Computed values

Formula  Case  Theory  Remark  log10 of the equilibrium site occupancy (fraction of sites) by the intact molecule at 250 °C, neglecting reactions
amorphous SiO$_2$ film surface with an areal OH density of 4.1/nm²  tricarbonyl(trimethylenemethane)ruthenium adsorbed on a full inhibitor layer of (tert-butyl)(dimethylamino)dimethylsilane (bound by SiMe2(tBu)(NMe2) + H* → SiC6H15* + C2H7N; 2.1 per nm²), less one molecule per cell,, 1.45 nm² cell, gas at 10 Pa  transition-state theory on r²SCAN+rVV10  not checked against measurements; one patch of a glass that a learned potential made; the slab has a lower form; with estimated vibrations  -8.1